DFT results

When aluminum gallium fluoride (AlGaF<sub>6</sub>) (R-3) is calculated with WC, the minimum optical phonon frequency ω<sub>min</sub> at the Γ point (imaginary modes negative) is 130.5 cm^-1.

We ran LDA on intermetallic ZrCuIn (F-43m) and found that its minimum optical phonon frequency ω<sub>min</sub> at the Γ point (imaginary modes negative) is 181.6 cm^-1.

We ran MACE-MPA-0 (machine-learned potential) on gold tin antimonide (Au<sub>4</sub>SnSb) (P4mm) and found that its minimum optical phonon frequency ω<sub>min</sub> at the Γ point (imaginary modes negative) is 34.65 cm^-1.

When lithium gold aluminum sulfide (LiAuAl<sub>2</sub>S<sub>4</sub>) (I-4) is calculated with PET-MAD-S 1.6 (machine-learned potential), the minimum optical phonon frequency ω<sub>min</sub> at the Γ point (imaginary modes negative) is -28.89 cm^-1.

When intermetallic VCu<sub>2</sub> (Immm) is calculated with r²SCAN, the minimum optical phonon frequency ω<sub>min</sub> at the Γ point (imaginary modes negative) is 130.4 cm^-1.

We ran rVV10 on Pt3TeSSe4 (P3m1) (ε_biax = -1% in the (0001) plane) and found that its minimum optical phonon frequency ω<sub>min</sub> at the Γ point (imaginary modes negative) is 25.78 cm^-1.

We ran PET-OMat-S (machine-learned potential) on intermetallic CoPd<sub>5</sub> (P-62m) (ε<sub>biax</sub> = +1.5% in the (10-10) plane) and found that its minimum optical phonon frequency ω<sub>min</sub> at the Γ point (imaginary modes negative) is 84.17 cm^-1.

When Si<sub>5</sub>CGe<sub>4</sub> (I-4m2) (pressure: 6 GPa) is calculated with GGA-PBEsol, the minimum optical phonon frequency ω<sub>min</sub> at the Γ point (imaginary modes negative) is 61.06 cm^-1.

When W2SO5 (P4mm) (+0.5% biaxial strain in the (110) plane) is calculated with r²SCAN (remark: doubtful: two programs disagree under PBEsol), the minimum optical phonon frequency ω<sub>min</sub> at the Γ point (imaginary modes negative) is -68.27 cm^-1.

We ran HISS on nickel monoboride (Cmcm) and found that its minimum optical phonon frequency ω<sub>min</sub> at the Γ point (imaginary modes negative) is 206.0 cm^-1.

We ran GFN1-xTB (tight binding) on AlGa<sub>2</sub>P<sub>2</sub>As (Imm2) and found that its minimum optical phonon frequency ω<sub>min</sub> at the Γ point (imaginary modes negative) is 78.75 cm^-1.

When rhodium nickel phosphide (RhNiP) (F-43m) is calculated with SOGGA, the minimum optical phonon frequency ω<sub>min</sub> at the Γ point (imaginary modes negative) is 250.8 cm^-1.

We ran r2SCAN+D3(BJ) on In<sub>4</sub>TeSe<sub>2</sub>S (Cm) (ε<sub>biax</sub> = -1.5% in the (100) plane) and found that its minimum optical phonon frequency ω<sub>min</sub> at the Γ point (imaginary modes negative) is 39.82 cm^-1.

When 1T-niobium diselenide (pressure: 4 GPa) is calculated with BEEF-vdW, the minimum optical phonon frequency ω<sub>min</sub> at the Γ point (imaginary modes negative) is 150.1 cm^-1.

We ran r2SCAN+D3(BJ) on MoW<sub>2</sub>S<sub>5</sub>Se (Cm) and found that its minimum optical phonon frequency ω<sub>min</sub> at the Γ point (imaginary modes negative) is 112.4 cm^-1.

We ran r²SCAN on cubic tetranickel nitride (-2.4% biaxial strain parallel to (001), zero out-of-plane strain) and found that its minimum optical phonon frequency ω<sub>min</sub> at the Γ point (imaginary modes negative) is 84.24 cm^-1.